Calculations on the (100) surface of Zr6MoAg [C2/m] (7.0 Å film) with BEEF-vdW yield a density of states within about 0.2 eV of the Fermi level of 1.263 states/eV per atom.